First-principles data

Calculations on the etch step *OH + *OH → *O + H2O(g) (H2O forming from OH and a neighbouring OH; once the site has reacted with 2 HF) on pristine (101̄0) facet of hexagonal wurtzite ZnO (periodic slab with a lateral area of 1.34 nm²) with r2SCAN+rVV10 (remark: the initial surface may have a lower form) yield a computed electronic band gap of the thin slab prior to the step, with surface states included of 1.25 eV.